When Ta(NMe2)5 adsorbed on bare Al(111) (coverage 0.91 per nm², intact) is calculated with r2SCAN+rVV10, the slab deformation energy is 0.00 eV, the E_def(adsorbate) is 0.02 eV, the adsorbate-slab interaction energy, excluding deformation energies is -0.80 eV and the nonlocal correlation contribution to the adsorption energy (dispersion) is -0.61 eV.
We ran DFT-r2SCAN on a Zn atom (bonded to 5 O; 3.40 Å from the defect) at interstitial H (charge -1; as H on metal; nearest metals Ga at 1.8 Å, In at 2.1 Å, Ga at 2.5 Å, Zn at 2.6 Å and Ga at 2.6 Å) in amorphous In-Ga-Zn-O (In:Ga:Zn = 1:3:2) (remark: not checked against measurements; a learned potential made the glass; usually not the lowest form at this charge; without the cell's charged background, about 0.2 eV higher per unit of positive charge; with the core hole its sign may differ) and found that its initial-state Zn 1s core-level shift (CLS) from the mean Zn binding energy in the defect-free film is -0.33 eV and its Zn 1s binding energy shift in the initial-state approximation, relative to the same atom without the defect is -0.25 eV.
When a complex of a germanium-for-aluminum substitution and a hafnium-for-aluminum substitution in α-alumina (charge 0, atom: Hf with 6 O at 2.04 to 2.12 Å and 1 Ge at 2.56 Å, part of the defect) is calculated with r2SCAN ΔSCF (remark: such values missed their lab check, which had only other elements; the frozen core may make Hf's shifts 10 to 20% too large), the Hf 4f core-level binding energy shift relative to substitutional Hf on the Al site in charge state +1 is -1.72 eV, the Hf 4f BE shift due to initial-state effects, relative to the Hf-on-Al defect at q = +1 is -1.35 eV and the Hf 4f XPS shift due to final-state effects (referenced to hafnium substituting for aluminum in the +1 charge state) is -0.37 eV.
We ran HSE06-D3(BJ)//r2SCAN+rVV10 on the etch step (*CH2)SiF3 + HCl(g) → *CH3 + SiClF3(g) (HCl breaking the last Si-C back bond) on α-cristobalite SiO2(101) with 4.9 single silanols per nm² (1.63 nm² cell) and found that its computed thin-slab energy gap before the reaction step, taking surface states into account is 7.75 eV, its highest occupied level of the slab relative to the vacuum level before reaction is -9.18 eV, its energy of the lowest unoccupied state of the initial slab, referenced to vacuum is -1.43 eV, its computed electronic gap of the thin slab model at the TS geometry, counting surface states is 7.30 eV, its computed electronic band gap of the thin slab model at the end of the step, including surface states, with any evolved gas removed is 7.57 eV and its E_HOMO − E_vac of the slab (after the step, any gaseous product desorbed) is -8.84 eV.
When an oxygen divacancy in monoclinic hafnium oxide (P2_1/c, no. 14) (on the O site with 4 Hf neighbours at a mean 2.20 Å and the O site with 3 Hf neighbours at a mean 2.08 Å, net spin 1 μB at charge +1 and 0 μB at charge 0) is calculated with DFT-r2SCAN (remark: such values missed their lab check), the relaxation energy in charge state +1, from the equilibrium geometry of charge state 0 is 0.74 eV, the mean number of phonons emitted (Huang–Rhys factor) on relaxing in charge state +1 from the charge 0 geometry is 25, the ħω_eff, charge state q = +1, along the +1/0 configuration coordinate is 22 meV, the relaxation energy in charge state 0, from the equilibrium geometry of charge state +1 is 0.71 eV, the mean number of phonons emitted (Huang–Rhys factor) on relaxing in charge state 0 from the charge +1 geometry is 24 and the ħω_eff, charge state q = 0, along the +1/0 configuration coordinate is 21 meV.
When a single Hf adatom on Si(100)-(2×1), with one Cl on each dimer atom is calculated with r2SCAN+rVV10 (remark: this method missed its lab check on metal adatoms; the adatom is only metastable, as it can enter the surface; the adatom is metastable, as it's lower once it enters or rearranges the surface; it lies within the top layers, so is no ordinary adatom), the adsorption energy relative to the free atom (negative = bound) is -3.909 eV.
We ran DFT-HSE06 on a complex of a strontium-for-hafnium substitution and a tungsten-for-hafnium substitution in HZO (Pc, no. 7) (polar orthorhombic phase, Hf and Zr in alternate (001) planes, charge -2, spin 1, about C1 symmetry, nucleus: Hf with 7 O at 2.04 to 2.24 Å, 3.47 Å from the atom with the most spin) and found that its local spin population from Voronoi analysis is 0.004 electrons and its d-orbital spin population in the atom's PAW sphere is 0.003 electrons.
We ran HSE06 (relaxed in HSE06) on the O-site F dopant in a-InGaZnO4 (270 K/ps quench) (at an O site originally bonded to Zn at 1.93 Å, In at 2.06 Å, In at 2.13 Å) (remark: a learned potential made the glass; not checked against measurements; one site in one model) and found that its Fermi level, counted upwards from the conduction band minimum, at which the ion takes two electrons and parts into a neutral O vacancy and a distant ion (charge +1) is 0.76 eV.
We ran r2SCAN+rVV10 on BCl3 adsorbed on fluorinated bixbyite Y2O3(111), with 9.3 F per nm² (coverage 0.52 per nm², intact) (remark: one of several forms of this termination) and found that its Q_Bader(adsorbate), net is 0.00 e and its adsorption-induced vacuum level shift is 0.59 eV.
When C on O's site next to Ti on Ga's site in beta-Ga2O3 (C2/m) (charge 0, spin 1/2, on the Ga site with 6 O at a mean 2.00 Å and the O site with 3 Ga at a mean 1.87 Å, about Cs symmetry, nucleus: O with 3 Ga at 1.87 to 2.08 Å and 1 Ti at 2.14 Å, 2.86 Å from the atom with the most spin, mean of 2 alike) is calculated with r2SCAN on HSE06 geometries (remark: this charge is never the stable one), the ¹⁷O nuclear quadrupole coupling e²Qq/h is -2.50 MHz and the local spin population from Voronoi analysis is 0.010 electrons.
When an O atom (bonded to 1 In and 3 Zn at 1.98 to 2.07 Å) in a-In-Zn-O (cation ratio In:Zn = 1:3) (defect-free, quenched sample 5) is calculated with HSE06 on r2SCAN geometries (remark: such values missed their lab check; a learned potential made the glass), the nuclear quadrupole coupling constant C_Q of ¹⁷O is 3.85 MHz.
We ran harmonic transition-state theory on r2SCAN+rVV10//rev-vdW-DF2 on the dissociation CH3CH2I* → CH2CH2I* + H* on the Mo(110) surface precovered with 1.1 toluene molecules per nm² (1.75 nm² cell) (remark: the same calculation in rev-vdW-DF2 missed its lab check on clean surfaces' barriers; an adsorbed state may be short-lived; the path may rise further; only an estimate, as no saddle converged; further bonds break past the saddle) and found that its lg(k_rev/s⁻¹) at 300 °C, site-normalised, unit coverages is 12.0.
We ran r2SCAN+rVV10 on a shorted capacitor of tetragonal (P42/nmc) ZrO2 (100) between O-ended RuO2(100) electrodes (8 cation planes thick, clamped to the polar phase's lattice, pseudocubic indices, fourfold axis in the plane along the polar phase's long axis, rutile RuO2 strained to fit the film, single domain) (remark: not checked against measurements; an electrode reconstructed; an interface reacted; an electrode reconstructed in the reference capacitor; the film didn't stay polar in the reference capacitor) and found that its energy relative to the same capacitor with a film that started polar is -9 meV per formula unit.
We ran RPBE//rev-vdW-DF2 on Ir(CH2CHCH2)(a) → Ir(CH2CHCH)(a) + H(a) on the Ir(100) facet (remark: this method puts whole depositions too far uphill) and found that its reaction energy at infinite separation of the adsorbed species is -0.25 eV.
When the dissociation of adsorbed CH3OH to adsorbed CH3 and OH on the Ru(0001) surface with CH2CHCHCH2 preadsorbed at a coverage of 2.0 nm⁻² (1.02 nm² cell) is calculated with optB88-vdW//rev-vdW-DF2 (remark: the same calculation in rev-vdW-DF2 missed its lab check on clean surfaces' barriers; a structure isn't fully relaxed; a lower path, on which other bonds change too, may exist; it binds differently on the clean surface), the TS energy shift, covered minus clean surface, gas-referenced is -0.27 eV.
When In migration by the vacancy mechanism in NbN (P-6m2) (on Nb's site, paired with a vacancy of Nb, rich limits set by the pure elements or spontaneous vacancies, ignoring other compounds) is calculated with RPBE on r2SCAN geometries (remark: the same calculation in r2SCAN missed its lab check; diffusion in real samples may be far faster), the activation energy for diffusion including vacancy formation in the niobium-rich limit is 5.55 eV and the activation energy for diffusion including vacancy formation in the nitrogen-rich limit is 3.64 eV.
When an O atom (bonded to 3 Ga at 1.83 to 1.98 Å) in a-Ga-Zn-O (cation ratio Ga:Zn = 2:1) (defect-free, quenched sample 8) is calculated with HSE06 on r2SCAN geometries (remark: such values missed their lab check; a learned potential made the glass), the nuclear quadrupole coupling constant C_Q of ¹⁷O is 4.62 MHz.
We ran DD-PBE0 on HSE06 geometries on a complex of a boron-for-silicon substitution and an oxygen-on-nitrogen antisite defect in sinoite (disilicon dinitride oxide) (charge +1, spin 1/2, about C1 symmetry, nucleus: O with 2 Si at 1.61 to 1.66 Å, 2.73 Å from the atom with the most spin) and found that its ¹⁷O A_iso is -9.23 MHz, its anisotropic part b of the ¹⁷O hyperfine interaction (A∥ = a_iso + 2b) is -3.58 MHz, its ¹⁷O nuclear quadrupole coupling e²Qq/h is -5.61 MHz and its local spin population from Voronoi analysis is 0.018 electrons.
We ran HSE06-D3(BJ) on r2SCAN+rVV10 geometries on a bilayer of GaSe-type Ga2SeTe (Te-Ga-Ga-Se from the bottom) on ZrSe2 midway between AbC AbbA and AbC BccB stacking (sites lettered from the bottom, anions in capitals, strained to a common lattice) (remark: not checked against measurements; sensitive to the layer spacing, which this method didn't relax) and found that its energy relative to AbC AbbA stacking is 38.49 meV per unit cell.
We ran r2SCAN+rVV10 on tetragonal P4mm BaTiO3 (001) grown on a SrO-terminated SrRuO3(001) bottom electrode and capped with an Ag(001) top electrode, in short circuit (17 cation planes thick, ending in TiO2, cubic perovskite SrRuO3 and fcc Ag strained to fit the film, abrupt single-domain model, polarized away from the top interface, reached by spontaneous reversal from the opposite polarity, planes counted from the interface that the polarization points away from) (remark: not checked against measurements) and found that its out-of-plane component of the cation–anion relative polar displacement for cation layer 1 is 0.17 Å, its out-of-plane component of the cation–anion relative polar displacement for cation layer 2 is 0.09 Å, its out-of-plane component of the cation–anion relative polar displacement for cation layer 3 is 0.16 Å, its out-of-plane component of the cation–anion relative polar displacement for cation layer 4 is 0.13 Å, its out-of-plane component of the cation–anion relative polar displacement for cation layer 5 is 0.15 Å and its out-of-plane component of the cation–anion relative polar displacement for cation layer 6 is 0.13 Å.
We ran DD-r2SCAN on an arsenic-for-oxygen substitution in baddeleyite (zirconia) (on the O site with 3 Zr neighbours at a mean 2.09 Å, net spin 1 μB at charge +6 and 0 μB at charge +5, in a metastable form at charge +6) (remark: it has rearranged away from the named sites; one charge is never the lowest (negative U); an unsure charge correction) and found that its generalised configuration coordinate offset ΔQ between the +6 and +5 charge states is 2.40 amu^½ Å and its ΔR_max between charge states +6 and +5 is 0.16 Å.
We ran rev-vdW-DF2//r2SCAN+rVV10 on the reaction CH3* + H* → CH4(g) (recombinative desorption) at two neighbouring top atoms (C-CH3 and C-H) on otherwise H-terminated C(111) diamond surface (0.88 nm² cell) (remark: not checked against measurements) and found that its reaction energy ΔE with the products at infinite separation is 3.36 eV.
When an O atom (bonded to 1 In, 1 Ga and 1 Zn; 3.53 Å from the defect) at an O vacancy (charge +2; the missing O was bonded to 4 In; nearest metals In at 2.3 Å, In at 2.4 Å, In at 2.4 Å, Zn at 2.8 Å and In at 3.3 Å) in amorphous In-Ga-Zn-O (In:Ga:Zn = 1:1:2) is calculated with HSE06 on r2SCAN geometries (remark: such values missed their lab check; a learned potential made the glass; includes a lasting rearrangement of the glass), the nuclear quadrupole coupling constant C_Q of ¹⁷O is 4.62 MHz.
We ran DFT-r2SCAN on an La atom dissolved interstitially in amorphous Ta3N5 (charge +3, mean over cells) (remark: a learned potential made the glass) and found that its q_Bader(La) at the starting point of migration is 2.05 e, its total magnetic moment in the initial state of migration is 0.0 Bohr magnetons, its distance from La to its nearest atom at the start of migration is 2.39 Å and its elastic strain energy of the glass network at the start of migration is 1.76 eV.